Simulation summary

r2SCAN + SOC gives mobile holes (h⁺) in Y<sub>3</sub>In<sub>3</sub>ZrSe<sub>8</sub> (space group R-3m) (remark: The undoped crystal's own electrons and holes change the coefficient by 10 μV/K or more up to 10¹⁸ per cm³ at 300 K, up to 10¹⁹ at 600 K and up to 10¹⁹ at 900 K, and the second set's often at heavier doping and lower temperature too. Those values hang on the gap, and on giving electrons and holes the same relaxation time. r2SCAN usually makes a gap too narrow. HSE06 gives these bands a gap of 0.48 eV) a thermoelectric power at 300 K and a carrier density of 1e+18 cm⁻³ of 307 μV K⁻¹, a thermoelectric power at 300 K and a carrier density of 1e+19 cm⁻³ of 143 μV K⁻¹ and a thermoelectric power at 300 K and a carrier density of 1e+20 cm⁻³ of 40 μV K⁻¹. r2SCAN + SOC predicts that mobile holes (h⁺) in Cd<sub>3</sub>ZnO<sub>4</sub> (space group Cmmm) (remark: The undoped crystal's own electrons and holes change the coefficient by 10 μV/K or more up to 10¹⁹ per cm³ at 300 K, up to 10²⁰ at 600 K and up to 10²⁰ at 900 K, and the second set's often at heavier doping and lower temperature too. Those values, of which some even have their sign reversed, hang on the gap, and on giving electrons and holes the same relaxation time. r2SCAN usually makes a gap too narrow. HSE06 gives these bands a gap of 0.92 eV) has a thermoelectric power at 300 K and a carrier density of 1e+18 cm⁻³ of -30 μV K⁻¹, a thermoelectric power at 300 K and a carrier density of 1e+19 cm⁻³ of 335 μV K⁻¹, a thermoelectric power at 300 K and a carrier density of 1e+20 cm⁻³ of 241 μV K⁻¹ and a thermoelectric power at 300 K and a carrier density of 1e+21 cm⁻³ of 109 μV K⁻¹.